crystal & system & theory & remark & FS segregation energy with the solute in its most stable site on either fracture surface, substitutional site in bulk Cu as zero (negative = bound) [eV] \\
\hline
Al at the Σ5 (001) twist grain boundary in fcc Cu & solute concentration at the boundary of 1 atom/0.64 nm² & r2SCAN & not checked against measurements & -0.08 \\